crystal	symmetry	system	functional	result
GeSSe	P-3m1	neutral Se vacancy, 54-atom cell	r²SCAN	electronic density of states near the Fermi level (within about 0.4 eV) 0.145 states/eV per atom
LaS	I4/mmm	-	r²SCAN	electronic density of states near the Fermi level (within about 0.4 eV) 0.507 states/eV per atom; frequency of the highest optical mode at Γ in the computed cell 258.5 cm^-1
PtTe	R-3m	-	GGA-PBE	electronic density of states near the Fermi level (within about 0.4 eV) 0.445 states/eV per atom
Fe6AlInC2	Fm-3m	-	AM05	electronic density of states near the Fermi level (within about 0.4 eV) 1.001 states/eV per atom; spin polarization near E_F -42.94 %; largest on-site spin moment 1.096 μ_B
RhIrO4	Cmmm	-	GGA-PBE	electronic density of states near the Fermi level (within about 0.4 eV) 0.517 states/eV per atom
ReWS2Se2	Pm	-	LDA	electronic density of states near the Fermi level (within about 0.4 eV) 0.382 states/eV per atom
MoVS4	P-6m2	arsenic dopant on a sulfur site (As_S) (next to 3 V), doped with 6.25% arsenic	LDA	electronic density of states near the Fermi level (within about 0.4 eV) 0.465 states/eV per atom; total magnetization of the cell 0.004 μ_B; largest on-site spin moment 0.001 μ_B; spin polarization near E_F -2.42 %
AlBAsSb	R3m	neutral arsenic vacancy defect (VAs), supercell of 28 atoms	r²SCAN	electronic density of states near the Fermi level (within about 0.4 eV) 0.150 states/eV per atom
Zr4WC5	R-3m	neutral Zr vacancy (site 2 of 2), 30-atom cell	GGA-PBEsol	electronic density of states near the Fermi level (within about 0.4 eV) 0.394 states/eV per atom
Zr2CSn MAX phase	P63/mmc	gallium dopant on a tin site (GaSn), doped with 12.5% gallium	GGA-PBEsol	electronic density of states near the Fermi level (within about 0.4 eV) 0.368 states/eV per atom
W3AlMo2N6	Cm	-	GGA-PBE	electronic density of states near the Fermi level (within about 0.4 eV) 0.327 states/eV per atom
TaSiC2	P63mc	In substituting for Si, 1 in 8	GGA-PBEsol	electronic density of states near the Fermi level (within about 0.4 eV) 0.317 states/eV per atom
Mo3Al8	C2/m	neutral aluminum vacancy defect (VAl) (site 1 of 4), supercell of 33 atoms	GGA-PBEsol	electronic density of states near the Fermi level (within about 0.4 eV) 0.368 states/eV per atom
NbMoSe3Te	P3m1	-	rev-vdW-DF2	electronic density of states near the Fermi level (within about 0.4 eV) 0.497 states/eV per atom
CsCl-type CaTl	Pm-3m	neutral H interstitial, 32-atom cell	r2SCAN+D4	electronic density of states near the Fermi level (within about 0.4 eV) 0.437 states/eV per atom
Ti2NbTa2C5	R3m	B substituting for C (next to 3 Nb and 3 Ta), 6.67% B	GGA-PBE	electronic density of states near the Fermi level (within about 0.4 eV) 0.295 states/eV per atom